r2SCAN meta-GGA predicts that the (201) FeSi-type ruthenium monosilicide surface (#198) has a surface energy σ of 2.33 J/m^2.

r2SCAN meta-GGA predicts that the (103) orthorhombic Zr$_2$YN$_2$ surface (#71) has a surface energy σ of 1.38 J/m^2.

r2SCAN meta-GGA gives the (11$\bar{1}$) triclinic Zr$_3$HfO$_8$ surface (#1) a surface energy σ of 1.37 J/m^2.

r2SCAN meta-GGA gives the (131) orthorhombic strontium scandate surface (#63) a surface energy σ of 1.11 J/m^2.

r2SCAN meta-GGA predicts that the (103) orthorhombic Th$_5$As$_4$Se surface (#71) has a surface energy σ of 1.10 J/m^2.

r2SCAN meta-GGA predicts that the (113) orthorhombic NbTa surface (#65) has a surface energy σ of 2.71 J/m^2.

r2SCAN+rVV10 gives the (001) tetragonal Zn$_3$MgSe$_4$ surface (#121) a surface energy σ of 0.69 J/m^2.

r2SCAN meta-GGA gives the (0001) rhombohedral Cu$_2$Bi$_3$Sb$_3$O$_{14}$ surface (#166) a surface energy σ of 0.97 J/m^2.

r2SCAN meta-GGA gives the (114) orthorhombic MoNb$_2$Hf surface (#71) a surface energy σ of 2.50 J/m^2.

DFT (PBEsol) gives the (11-3) surface of Dy2MgTiO6 (P21/c) a surface energy σ of 1.35 J/m^2.

r2SCAN meta-GGA predicts that the (501) V-phase Ni$_4$Ti$_4$Si$_7$ surface (nonmagnetic calculation) has a surface energy σ of 2.02 J/m^2.

r2SCAN meta-GGA predicts that the (001) monoclinic ZnNi$_3$B$_2$ surface (#12) (nonmagnetic calculation) has a surface energy σ of 1.89 J/m^2.

r2SCAN meta-GGA predicts that the (111) tetragonal Zn$_4$Ag$_5$Mg surface (#123) has a surface energy σ of 1.03 J/m^2.

r2SCAN+rVV10 gives the (110) surface of Ba2ThSe4 (Pbam) a surface energy σ of 0.61 J/m^2.

r2SCAN meta-GGA gives the (100) tetragonal SnNi$_2$Er$_2$ surface (#127) (nonmagnetic calculation) a surface energy σ of 1.45 J/m^2.

r2SCAN meta-GGA gives the (121) orthorhombic Ni$_3$YSi$_2$ surface (#74) (nonmagnetic calculation) a surface energy σ of 1.69 J/m^2.